DFT results

At the r²SCAN level, cobalt disilicide (space group Fm3̄m, cubic) (CaF2-type, [110] compression, all other stresses relaxed to zero) shows a d(Si–Si) of the most stretched bond at a compressive strain of 0% of 2.656 Å, a d(Si–Si) of the most stretched bond at a compressive strain of 0.8% of 2.684 Å, a d(Si–Si) of the most stretched bond at a compressive strain of 2% of 2.728 Å and a d(Si–Si) of the most stretched bond at a compressive strain of 4% of 2.814 Å. At the rev-vdW-DF2 level, the reaction Ni(CH2CHCH)(Cp)* → Ni(Cp)* + CH2CHCH* on Si-terminated NiSi2(111) (remark: DFT didn't follow the whole path) shows a breaking Ni-C bond distance at the TS of 2.30 Å, an imaginary frequency of the transition state (magnitude, rigid slab) of 72 cm-1, a Bader charge on the adsorbate in the transition state (net) of -1.71 e and a ΔZPE‡ (forward) of -0.01 eV. According to rev-vdW-DF2 on r2SCAN+rVV10 geometries, the reaction Si-O + H2O → Si-OH + H-O of one molecule with one Si-O bond in densified vitreous SiO₂ (one typical bond, r = 1.62 Å, θ(Si–O–Si) = 137°, nearest neighbors of attacked Si: 4 O, of leaving O: 2 Si) (remark: barely checked against measurements; the glass is a bond-switching model; probably about 0.2 eV too low, to judge by coupled cluster on molecules; the attacked bond doesn't fully break) has a transition-state energy relative to the gas-phase molecule and pristine glass of 1.64 eV. At the r2SCAN+rVV10 level, orthorhombic antipolar ZrO₂ (space group No. 61, Pbca) containing titanium on 37.5% of its cation sites (zero pressure, one Zr₂₀Ti₁₂O₆₄ SQS) (remark: not checked against measurements) shows a relative energy with respect to the monoclinic phase of 60.4 meV per formula unit. At the GGA-PBEsol level, an interstitial bromine atom in zinc-blende SiGe (chemically ordered alloy, most stable configuration on the diffusion path) (remark: a rival form or path lies close; not checked against measurements) shows an algebraically smallest eigenvalue of Pij, the elastic dipole tensor, in the +1 charge state with EF at the valence-band edge (positive if the crystal expands) of 5.4 eV, a middle principal elastic dipole moment at charge +1, Fermi level at VBM (sign convention: positive expands the crystal) of 7.6 eV and a most positive principal value of the elastic dipole tensor for charge state +1, Fermi level pinned at the VBM (positive for an expansive defect) of 26.9 eV. At the ωB97M-V//ωB97X-D3(BJ) level, gaseous GaBr3(SMe2) (name: tribromo(dimethyl sulfide)gallium) shows a ΔE_relax (cation, neutral geometry → cation geometry) of -0.81 eV. At the ωB97X-D3(BJ) level, gaseous Ir(iPr-amd)(CO)2⁻ (doublet, anion of: dicarbonyl(N,N'-diisopropylacetamidinato)iridium) shows a Hirshfeld charge of the iridium atom of -0.03 e, a Hirshfeld charge on the N,N'-diisopropylacetamidinato ligand of -0.41 e, a Hirshfeld fragment charge of each CO ligand of -0.28 e, a spin population (Hirshfeld) of the iridium atom of 0.32, a Hirshfeld spin population on the N,N'-diisopropylacetamidinato ligand of 0.17 and a Hirshfeld-integrated spin density on each CO fragment of 0.26. According to r²SCAN, germanium (space group Fd3̄m, cubic) (under uniaxial strain perpendicular to (111), in-plane lattice parameters fixed) (remark: not checked against measurements) has a σ_ideal (uniaxial strain, first true-stress peak) of 14.2 GPa, an engineering tensile strain at peak stress of 18 % and an ideal-strength-to-longitudinal-modulus ratio (σ_ideal/M) of 0.089.